Simulation summary

- ZrFe<sub>3</sub> (space group P6<sub>3</sub>/mmc): r2SCAN+rVV10 volume 14.2 Å³/atom
- ScNb2O6 (space group P21/c): r²SCAN volume 11.9 Å³/atom
- CaBiTaO<sub>5</sub> (space group Pbca): HSE06 volume 14.4 Å³/atom
- Ac2Ge2Te (space group R-3m): r2SCAN+rVV10 volume 30.6 Å³/atom